DFT results

bare W(110), C atom (bonded to 2 H, C and Ru; one of 2 alike) of intact adsorbed tricarbonyl(2,3-dimethylbutadiene)ruthenium, coverage 0.88 per nm² by RPBE ΔSCF on r2SCAN+rVV10 geometries (remark: its lab check passed, but had no case like this; at best metastable, as a reacted form is lower) -> core-level C 1s binding energy (from the Fermi level, calibrated to one measured line) 283.74 eV
niobium arsenide (I4<sub>1</sub>md, tetragonal), free-standing 0.59 nm thick (001) film, asymmetric slab of 4 atomic layers, ordered H adlayer (8.3 atoms/nm²) on the Nb-terminated top surface by r2SCAN (remark: not checked against measurements; magnetic here, unlike the bulk, perhaps spuriously) -> adsorption energy per H atom (against ½ H2, negative if bound, without zero-point energy) -0.71 eV
clean (0001) surface of ruthenium, tricarbonyl(trimethylenemethane)ruthenium adsorbed on a full inhibitor layer of C6H6 (bound by C6H6 → C6H6*; 2.5 per nm²), less one molecule per cell,, surface cell area 1.57 nm², p = 10 Pa by transition-state theory on rev-vdW-DF2//r2SCAN+rVV10 (remark: not checked against measurements; with estimated vibrations) -> log10 of the equilibrium fractional coverage by the intact molecule, ignoring reactions (250 °C) 0.0
amorphous indium gallium zinc oxide with an atomic ratio of In:Ga:Zn = 1:3:2, Ga atom (neighbours O at 1.77, 1.79 and 1.82 Å; nearest metal Ga at 3.04 Å; 2.17 Å from the defect) at an O vacancy (charge +1; the missing O was bonded to 2 Ga and 1 Zn; nearest metals Ga at 1.9 Å, Zn at 2.0 Å, Ga at 2.2 Å, Ga at 3.7 Å and Zn at 3.9 Å) by LAK on r2SCAN geometries (remark: a learned potential made the glass; this form is never the stable one in HSE06) -> net s spin on the atom (in its PAW sphere) 0.004 electrons, net p spin on the atom (in its PAW sphere) 0.011 electrons, net d spin on the atom (in its PAW sphere) 0.008 electrons
O interstitial in amorphous In-Ga-Zn-O (In:Ga:Zn = 2:3:1), at a site where it rests at charge 0 as a peroxide ion, with O bonded to Ga at 1.95 Å, In at 2.11 Å, and O bonded to Ga at 2.09 Å, In at 2.17 Å, In at 2.27 Å by r2SCAN (remark: a learned potential made the glass; not checked against measurements, and a related check on crystals missed; the RPA puts such levels lower in energy; one site in one model) -> transition level below conduction band (0/-2) 1.01 eV
non-crystalline InGaZnO<sub>4</sub>, Ga atom (bonded to 4 O; to 5 O without the defect; 2.21 Å from the defect) at an O vacancy (charge +2; the missing O was bonded to 1 In and 2 Ga; nearest metals Ga at 1.9 Å, Ga at 2.2 Å, In at 2.3 Å, Zn at 2.8 Å and Zn at 2.9 Å) by r2SCAN (remark: not checked against measurements; a learned potential made the glass; without the cell's charged background, about 0.2 eV higher per unit of positive charge; with the core hole its sign may differ) -> initial-state Ga 1s binding-energy shift (relative to its element's mean in the defect-free film) 0.24 eV, initial-state Ga 1s binding-energy shift (relative to the same atom without the defect) 0.02 eV
Ti3O (P312), r2SCAN structure by PBEsol + Boltzmann transport with a constant mean free path (remark: the same calculation in r2SCAN missed its lab check; a component's sign depends on the scattering that is assumed) -> ordinary weak-field Hall coefficient at 295 K (negative if electron-like) (field along a) -6.74 ×10⁻¹⁰ m³/C, ordinary weak-field Hall coefficient at 295 K (negative if electron-like) (field along c) 1.81 ×10⁻¹⁰ m³/C, ordinary weak-field Hall coefficient at 295 K (negative if electron-like) (averaged over directions) -3.89 ×10⁻¹⁰ m³/C
tetragonal BaTiO3 (P4mm), Si on O's site, on the 1b site with 2 Ti neighbours at a mean 2.05 Å by DD-RSH-CAM (remark: the perfect host is probably unstable at 0 K) -> transition level above valence band (+4/+2) 3.60 eV, transition level below conduction band (+4/+2) 0.76 eV, transition level above valence band (+2/+1) 3.69 eV, transition level below conduction band (+2/+1) 0.67 eV
a-SiO<sub>2</sub> surface at a coverage of 4.1 OH/nm², band of the C-C stretch of CH bonded to two C and Hf (mixed with the skeletal bend at Hf bonded to five C, two N and O; the lower in wavenumber of 2 such; one mode per cell) at the reacting site before the step O-H* + O-Hf(C5H5)(NMe2)2* → (O)2Hf(C5H5)(NMe2)* + HNMe2 (earlier: HfCp(NMe2)3 binds at O-H and loses NMe2 as HNMe2), A<sub>cell</sub> = 1.5 nm² by rev-vdW-DF2 (remark: such values missed their lab check in r2SCAN+rVV10; one small patch, and a learned potential made the glass) -> harmonic wavenumber 1124 cm-1
one Hf atom on free-standing graphene with a six-atom hole (one ring) whose 6 rim atoms each carry one H, at the transition state for passing through by r2SCAN+rVV10 -> deformation energy of the sheet 3.20 eV
otherwise H-passivated Si(001) 2×1 strained −3.0% in plane, reaction Cl* + H* → HCl(g) (recombinative desorption; both atoms leave one Si atom) with both atoms from the first of two neighbouring top atoms that aren't dimerised (SiH-Cl and SiH-H), lateral cell area of 2.22 nm² by transition-state theory on rev-vdW-DF2//r2SCAN+rVV10 (remark: r2SCAN+rVV10 missed its lab check on barriers) -> log10 of the rate constant of crossing the barrier in s⁻¹ (400 °C) -2.9, log10 of the rate constant of crossing the barrier in s⁻¹ (600 °C) 1.0, log10 of the rate constant of crossing the barrier in s⁻¹ (800 °C) 3.4, log10 of the rate constant of crossing the barrier in s⁻¹ (1000 °C) 5.1
aqueous equilibrium [TeO(OH)5]⁻ + C2H2O4 ⇌ [TeO(C2O4)(OH)3]⁻ + 2 H2O, ligand, in any protonation state: oxalate by ωB97M-V/SMD//B3LYP-D4 with 12 explicit outer waters plus a DLPNO-CCSD(T) correction found without them (remark: not checked against measurements, and ωB97M-V/SMD's mean absolute error on binding constants is 1.8 log units) -> log10 of the equilibrium constant at 25 °C 2.6
(2×2) phase of fcc-site O on Ir(111) at 1/4 ML coverage, surface Ir atom (bonded to 9 Ir, and to C of the adsorbate; 1.1 Å below the adsorbate-free surface's top heavy atom) beside reacted GaEt3 (split into C2H5Ga (on Ir and O), C2H5 (on O) and C2H5 (on Ir)), areal coverage of 0.98 per square nanometer by r2SCAN on r2SCAN+rVV10 geometries (remark: other products may be lower) -> Bader charge of Ir (ground state) 0.08 e, Bader charge of Ir (with the core hole, counting its charge) -0.10 e
gas-phase reaction e + MnBr<sub>2</sub> → MnBr + Br⁺ + 2e by r2SCAN-D4//ωB97X-D3(BJ) (remark: not checked against measurements) -> thermochemical threshold energy at 0 K 15.75 eV
dissociation of an isolated VOF molecule into VO and F⁻ upon capture of a free electron by r2SCAN-D4//ωB97X-D3(BJ) (remark: not checked against measurements) -> thermochemical threshold energy at 0 K 2.26 eV
3C-silicon carbide (F-43m, cubic), nickel incorporated on the silicon sublattice by r2SCAN with HSE06 band edges (remark: this method missed its lab check on levels) -> zero phonon line (electron capture at charge +1) 1.33 eV, relaxation energy (electron capture at charge +1) 0.27 eV, mean phonon energy (electron capture at charge +1) 78 meV, lower bound on the Huang Rhys factor (electron capture at charge +1) 3.5, classical barrier to nonradiative capture (electron capture at charge +1) 1.04 eV, emission width at 300 K (electron capture at charge +1) 0.36 eV